DFT results

| crystal | symmetry | theory | distance to the next valence band [eV] |
|---|---|---|---|
| C4H5ClN2O4 | No. 14 | r²SCAN+rVV10 | 0.00 |